First-principles data

With LDA, we obtain for GaBPSb (R3m) a calculated minimum direct band gap of 0.995 eV. With PET-OMat-S (machine-learned potential), we obtain for NbMnB2 (Amm2) (remark: without LO-TO splitting) a highest phonon wavenumber at q = 0 (without LO–TO splitting) of 782 cm⁻¹. With LDA, we obtain for TiZnPbS4 (R3m) a formation energy from the elements of -0.90 eV/atom. Calculations on an ultrathin sheet of Bi2Se2Te with PBE yield a valence band maximum below the vacuum level of 5.97 eV. With revPBE, we obtain for rhombohedral germanium telluride a softest optical mode frequency at q = 0 (negative if unstable) of 121.8 cm⁻¹. Calculations on MnMgSe2 (P-4m2) (pressure: 1 GPa) with r²SCANh yield a calculated band-gap energy of 3.61 eV. Calculations on magnesium oxide (MgO) (Fm-3m) (pressure: 6 GPa) with PBE+D3 yield a directionally averaged hole effective mass (harmonic mean) of 0.892 m_0. With LDA, we obtain for iron palladium (FePd) (Pm-3m) (remark: not the ground state) a near-Fermi-level density of states (DOS, window half-width ≈ 0.2 eV) of 1.492 states/eV per atom, a ⟨vF⟩ of 2.686 10⁵ m/s, a spin polarization around the Fermi energy of -87.22 % and a maximum local spin moment of 2.935 Bohr magnetons. In the lab, FePd (CuAuI type, P4/mmm) shows an ordered moment of 2.85 μB (for Fe).